Calculated properties

Compound & Space group & Theory & Calculated band gap [eV] \\
\hline
Zn3Se2S & I-4m2 & GW (G₀W₀@r2SCAN) & 2.85 \\